1. trigonal V₄CdC₂ (P3̄m1, No. 164), face: (1 0 5): DFT-r2SCAN contribution of {105} to the surface area of the equilibrium crystal shape (ECS) 29 %